Calculated properties

gas-phase reaction Ti(OMe)4(OH2) → Ti(OMe)4 + H2O | PBE0-D3(BJ) (remark: not checked against measurements) | bond dissociation enthalpy at 298 K: 30.5 kJ/mol | reaction entropy at 298 K and 1 bar: 155 J/(mol K)